{"compound": "amorphous InGaZnO4", "system": "O atom (neighbours Ga at 1.89 Å (which has 5 O), In at 2.04 Å (4 O), In at 2.25 Å (6 O); 4.06 Å from the defect) at an O vacancy holding one H (charge 0; as H on metal; the missing O was bonded to 1 In and 3 Zn; nearest metals Zn at 1.7 Å, Zn at 1.9 Å, Zn at 2.6 Å, In at 2.7 Å and Ga at 3.2 Å)", "method": "HSE06 on r2SCAN geometries", "remark": "a learned potential made the glass; this form is never the stable one in HSE06", "net s spin on the atom (in its PAW sphere) [electrons]": 0.007, "net p spin on the atom (in its PAW sphere) [electrons]": 0.124}